crystal; space group; system; theory; tensile surface stress τ averaged over in-plane directions [N/m]
simple cubic Bi; Pm-3m; (110) face, Bi termination above Bi; r2SCAN+rVV10; 0.1